First-principles data

GGA-PBEsol predicts that aluminum at the Σ5 (001) twist grain boundary in face-centered cubic copper (one solute atom per 0.64 nm²) (remark: the same calculation in r2SCAN missed its lab check) has a segregation energy at the most stable site, relative to a substitutional site in bulk Cu (negative = favorable segregation) of -0.13 eV.